Crystal  System  Functional  Remark  Shortest distance from the molecule's Mo to the surface's Ru [Å]  Height of the precursor's Mo above the undisturbed layer's top heavy atom [Å]  Net Bader charge of the adsorbed molecule [e]
bare Ru(10-10)  MoCl5 adsorbed on a full inhibitor layer of (dimethylamino)trimethylsilane (bound by SiMe3(NMe2) → SiC5H14N* + ½ H2; 2.2 per nm²), less one molecule per cell,, 0.92 nm² cell  r2SCAN+rVV10  r2SCAN+rVV10's magnetism here may be an artefact; the inhibitors move aside, over an unknown barrier  2.65  -3.1  -1.23